Formula, Functional, Volume increase due to the dopant [Å3], Energy remaining after the dopant is removed [eV], Magnitude of the residual volume change ΔV_res after dopant removal [Å3]
"In_Si at the a-Mo0.33Si0.67/Si contact (plane 2, site 1, 4 Si neighbours, sample 1)", DFT (r2SCAN), 7.15, 0.0011, 0.13
"In_Si at the a-Ti0.33Si0.67/Si contact (plane 3, site 1, 4 Si neighbours, sample 2)", DFT (r2SCAN), 2.10, -1e-05, 0.29
"S for Si in the film (site 3, with 7 Ti and 1 Si as neighbours) at a contact of amorphous Ti0.50Si0.50 on Si, sample 7", DFT (r2SCAN), 0.0302, 0.0013, 0.15
"B_Si at the a-Hf0.50Si0.50/Si contact (plane 2, site 2, 4 Si neighbours, sample 1)", DFT (r2SCAN), -10.4, 0.00036, 0.077
"amorphous Ti0.33(Si,Ge)0.67 contact to Si0.5Ge0.5 with Ge replaced by P at film site 5 (neighbouring atoms 3 Ti, 2 Ge and 1 Si, sample 4)", DFT (r2SCAN), -1.46, 0.0015, 0.27
"interface sample 2 of amorphous Ni0.50(Si,Ge)0.50 on Si0.5Ge0.5 with Ge replaced by Sb in layer 3 (site 4, 4-fold coordinated by Si)", DFT (r2SCAN), 7.83, -0.0028, 0.049
"Al substituting for Ge in plane 3 (site 3, 3 Ge and 1 Si neighbors) at the a-Ti0.33(Si,Ge)0.67/Si0.5Ge0.5 interface, sample 4", DFT (r2SCAN), 0.473, 0.00065, 0.18
"B_Ge at the a-Ti0.50Ge0.50/Ge contact (plane 2, site 2, 4 Ge neighbours, sample 1)", DFT (r2SCAN), -17.2, 0.00054, 0.16
"B in a void of the film (site 1, with 2 Pt as neighbours) at a contact of amorphous Pt0.50Si0.50 on Si, sample 3", DFT (r2SCAN), 5.87, 0.39, 6.4
"As for Si in plane 4 (site 1, with 4 Si as neighbours) at a contact of amorphous Mo0.33Si0.67 on Si, sample 1", DFT (r2SCAN), 3.47, 0.0012, 0.053
"As substituting for Ge in plane 2 (site 3, 1 Ge and 3 Si neighbors) at the a-Ti0.50(Si,Ge)0.50/Si0.5Ge0.5 interface, sample 11", DFT (r2SCAN), 0.414, 0.00077, 0.052
"P for Si in the film (site 2, with 5 Ti and 2 Si as neighbours) at a contact of amorphous Ti0.50Si0.50 on Si, sample 23", DFT (r2SCAN), 0.626, 0.00035, 0.014
"P for Si in plane 2 (site 4, with 1 Ni and 4 Si as neighbours) at a contact of amorphous Ni0.50Si0.50 on Si, sample 2", DFT (r2SCAN), 0.506, 0.0011, 0.45
"As_Si at the a-Co0.50Si0.50/Si contact (plane 3, site 3, 4 Si neighbours, sample 2)", DFT (r2SCAN), 2.62, 0.00027, 0.45
"C for Si in plane 2 (site 3, with 1 Ti and 4 Si as neighbours) at a contact of amorphous Ti0.62Si0.38 on Si, sample 1", DFT (r2SCAN), -12.0, 0.00046, 0.12
"Ga for Ge in the film (site 11, with 8 Ti and 1 Ge as neighbours) at a contact of amorphous Ti0.50Ge0.50 on Ge, sample 1", DFT (r2SCAN), 0.300, 0.00066, 0.27
"B_Si at the a-Ti0.50Si0.50/Si contact (plane 3, site 2, 4 Si neighbours, sample 22)", DFT (r2SCAN), -10.3, 0.0010, 0.016
"substitutional Se on Si site 2 (1 Ge and 3 Si neighbors) in layer 3 of the a-Ti0.33(Si,Ge)0.67/Si0.5Ge0.5 interface (sample 4)", DFT (r2SCAN), 12.4, 0.0012, 0.12
"substitutional indium impurity at the Si0.5Ge0.5/amorphous Ti0.62(Si,Ge)0.38 junction (sample 3, atomic plane 1, germanium site 3, adjacent to 3 titanium, 1 germanium and 2 silicon atoms)", DFT (r2SCAN), 5.44, 0.00018, 0.032
"Ge-site Ga impurity in the a-Ti0.62(Si,Ge)0.38 contact layer on Si0.5Ge0.5 (sample 1, site 10, coordination shell: 8 Ti, 1 Si)", DFT (r2SCAN), 0.371, 0.00028, 0.031
substitutional As on Si site 4 (3 Ti and 3 Si neighbors) in layer 2 of the a-Ti0.50Si0.50/Si interface (sample 17), DFT (r2SCAN), 3.34, -4e-05, 0.14
"Se_Si defect at film site 9 of Si/a-Ti0.50Si0.50 interface sample 10 (coordination environment: 5 Ti, 1 Si)", DFT (r2SCAN), 1.62, 0.00038, 0.028
"S for Ge in the film (site 10, with 8 Ti and 1 Si as neighbours) at a contact of amorphous Ti0.62(Si,Ge)0.38 on Si0.5Ge0.5, sample 1", DFT (r2SCAN), -3.37, 0.00064, 0.0044
substitutional Sb on Si site 5 (1 Ti and 4 Si neighbours) in plane 1 of the a-Ti0.50Si0.50/Si contact (wide sample 6), DFT (r2SCAN), 7.89, 0.0019, 0.15